CrVO4-type titanium(III) phosphate [#63], absolute temperature 600 K; r²SCAN+U; cubic force at classical thermal amplitudes (% of harmonic): 18; percentage contribution of four-phonon processes to the scattering of heat-carrying phonons: 9; off-diagonal contribution to lattice thermal conductivity in percent: 6
cubic Fe2VAl [#225], absolute temperature 600 K; DFT (r2SCAN); cubic force at classical thermal amplitudes (% of harmonic): 13; percentage contribution of four-phonon processes to the scattering of heat-carrying phonons: 13; off-diagonal contribution to lattice thermal conductivity in percent: 0.00
BaMg2BiSb [P3m1], at 300 K; r²SCAN+rVV10; cubic force at classical thermal amplitudes (% of harmonic): 20; percentage contribution of four-phonon processes to the scattering of heat-carrying phonons: 12; off-diagonal contribution to lattice thermal conductivity in percent: 1
Cu2InBS4 [I-4], at 300 K; DFT (r2SCAN); cubic force at classical thermal amplitudes (% of harmonic): 18; percentage contribution of four-phonon processes to the scattering of heat-carrying phonons: 14; off-diagonal contribution to lattice thermal conductivity in percent: 3
delafossite CuRhO2 [R-3m], at 600 K; DFT (r2SCAN); cubic force at classical thermal amplitudes (% of harmonic): 21; percentage contribution of four-phonon processes to the scattering of heat-carrying phonons: 28; off-diagonal contribution to lattice thermal conductivity in percent: 0.00
orthorhombic LaScS3 [#62], absolute temperature 600 K; DFT (r2SCAN); cubic force at classical thermal amplitudes (% of harmonic): 23; percentage contribution of four-phonon processes to the scattering of heat-carrying phonons: 13; off-diagonal contribution to lattice thermal conductivity in percent: 30
triclinic calcium pyroniobate [#2], absolute temperature 600 K; DFT (r2SCAN); cubic force at classical thermal amplitudes (% of harmonic): 22; percentage contribution of four-phonon processes to the scattering of heat-carrying phonons: 17; off-diagonal contribution to lattice thermal conductivity in percent: 42
tetragonal Mg2TeS [#122], absolute temperature 300 K; r²SCAN+rVV10; cubic force at classical thermal amplitudes (% of harmonic): 21; percentage contribution of four-phonon processes to the scattering of heat-carrying phonons: 10; off-diagonal contribution to lattice thermal conductivity in percent: 1
cubic Laves phase TaCr2, absolute temperature 300 K; DFT (r2SCAN); cubic force at classical thermal amplitudes (% of harmonic): 8; percentage contribution of four-phonon processes to the scattering of heat-carrying phonons: 2; off-diagonal contribution to lattice thermal conductivity in percent: 1
orthorhombic aluminium arsenate [#65], absolute temperature 300 K; DFT (r2SCAN); cubic force at classical thermal amplitudes (% of harmonic): 10; percentage contribution of four-phonon processes to the scattering of heat-carrying phonons: 3; off-diagonal contribution to lattice thermal conductivity in percent: 1
orthorhombic Ca3SbP [#62], absolute temperature 300 K; r²SCAN+rVV10; cubic force at classical thermal amplitudes (% of harmonic): 19; percentage contribution of four-phonon processes to the scattering of heat-carrying phonons: 15; off-diagonal contribution to lattice thermal conductivity in percent: 18
Ba3NiSn2O9 [P-3m1], at 600 K; r²SCAN+U; cubic force at classical thermal amplitudes (% of harmonic): 29; percentage contribution of four-phonon processes to the scattering of heat-carrying phonons: 12; off-diagonal contribution to lattice thermal conductivity in percent: 29
AlVO4 [Cmcm], at 600 K; DFT (r2SCAN); cubic force at classical thermal amplitudes (% of harmonic): 18; percentage contribution of four-phonon processes to the scattering of heat-carrying phonons: 7; off-diagonal contribution to lattice thermal conductivity in percent: 7
monoclinic Rb2YBiSe4 [#10], absolute temperature 300 K; r²SCAN+rVV10; cubic force at classical thermal amplitudes (% of harmonic): 21; percentage contribution of four-phonon processes to the scattering of heat-carrying phonons: 8; off-diagonal contribution to lattice thermal conductivity in percent: 7
Ba2MnScTe5 [Cmc21], at 300 K; r²SCAN+rVV10; cubic force at classical thermal amplitudes (% of harmonic): 24; percentage contribution of four-phonon processes to the scattering of heat-carrying phonons: 11; off-diagonal contribution to lattice thermal conductivity in percent: 13
monoclinic Nb2PdSe2S4 [#12], absolute temperature 300 K; r²SCAN+rVV10; cubic force at classical thermal amplitudes (% of harmonic): 16; percentage contribution of four-phonon processes to the scattering of heat-carrying phonons: 5; off-diagonal contribution to lattice thermal conductivity in percent: 1